{"compound": "double perovskite Ba2HoO6Sb", "method": "r²SCAN", "mean atoms-in-molecules (AIM) basin volume for Ba [Å3]": 22.7, "mean atoms-in-molecules (AIM) basin volume for Ho [Å3]": 12.3, "mean atoms-in-molecules (AIM) basin volume for Sb [Å3]": 8.7, "mean atoms-in-molecules (AIM) basin volume for O [Å3]": 13.7}
{"compound": "C6H12CuN2O4", "space_group": "P21/c", "method": "r2SCAN+rVV10", "electric field gradient (EFG) V_zz at nitrogen nuclei [×10²¹ V/m²]": -6.71, "EFG asymmetry (N)": 0.40, "magnitude of the N quadrupole coupling constant [MHz]": 3.32, "highest N NQR frequency [MHz]": 2.82, "electric field gradient (EFG) V_zz at copper nuclei [×10²¹ V/m²]": -9.69, "EFG asymmetry (Cu)": 0.33}
{"compound": "AlNb14Ta", "space_group": "P4/mmm", "method": "r²SCAN", "Nb–Nb nearest-neighbor distance [angstrom]": 2.83, "NN Ta–Nb separation [angstrom]": 2.85, "NN Nb–Al separation [angstrom]": 2.88}
{"compound": "MgCu8Sn3", "space_group": "P3m1", "method": "r²SCAN", "spectral width of the hyperbolic regime [eV]": 0.00, "interband ε_2 averaged over 800–2500 nm": 70}